crystal, space group, case, method, remark, result
K2CuVS4(100) surface, No. 70, thickness t = 4.0 Å, r2SCAN, -, electron affinity 3.9 eV
HfTa2Pt2S10, No. 2, "Hf_{i}^0 defect, 30-atom cell, μi = μi(pure element)", HSE06+D3(BJ), doubtful: it includes the strain energy of another functional's geometry, formation energy -3.5 eV
ScGaAlN3, No. 36, "v_{N}^0 defect (next to 2 Al and 2 Ga), supercell size: 24 atoms", HSE06, -, computed largest energy gap near the Fermi level 2.081 eV; computed HOMO-LUMO energy gap ΔEHL 0.000 eV
NiCO5, P1, "sheet, 1 layer", TASK, "doubtful: the run may have ended in a false, metastable or unconverged electronic or spin state", magnetic moment per atom 0.3 μB/atom